| compound | symmetry | theory | computed excess of the least direct gap over the band gap, by the optimally tuned hybrid [eV] |
|---|---|---|---|
| In2HgO4 | Fd-3m, cubic | an optimally tuned hybrid (PBE-based, with a spin-orbit correction) | 0.08 |